{"formula": "Cs2LiInI6", "sg": "P4/mmm", "xc": "PW91", "remark": "doubtful: it includes the strain energy of another functional's geometry", "energy of formation [eV/atom]": -1.29}
{"formula": "cubic HfO2", "sg": "Fm-3m", "xc": "PBE", "density [g/cm³]": 10.59, "mean distance to the nearest neighbour [Å]": 2.205, "lattice constant a [Å]": 5.092, "shortest distance from Hf to another atom [Å]": 2.205, "experimental value": "density 10.3 g/cm³ (fluorite, high-temperature phase), a = 5.12 Å (fluorite)"}
{"formula": "Ba2RuMnBi4", "sg": "I-4m2", "case": "+0.5% biaxial strain in the (001) plane", "xc": "PBE", "remark": "doubtful", "strain normal to the (001) plane [%]": -0.577}
{"formula": "Na3OI", "sg": "Pm-3m", "case": "+2.4% (001) biaxial strain, out-of-plane dimension fixed", "xc": "HSE06@PBE", "theoretical smallest direct gap [eV]": 3.282}